First-principles data

DFT (PBEsol) predicts that an interstitial Fe atom (Fe_i) in α-aluminum(III) oxide (net charge: +3, unpaired electrons: 1) (remark: sensitive to a small gap between the defect's levels) has a spring constant along the Fe–O axis for each of the 4 nearest O atoms of 10.8 eV/Å², a bond-stretching force constant k between Fe and its 5th through 6th closest O atoms of 10.9 eV/Å² and a spring constant along the Fe–Al axis for each of the 2 nearest Al atoms of 9.9 eV/Å².